{"formula": "Y2Ge5", "sg": "Pmmn", "case": "dilute Tl solute", "xc": "r²SCAN", "Tl solution energy E_sol [eV]": 0.52, "Tl solution enthalpy at saturation [eV]": 0.52, "misfit volume of Tl [Å^3]": 10.6}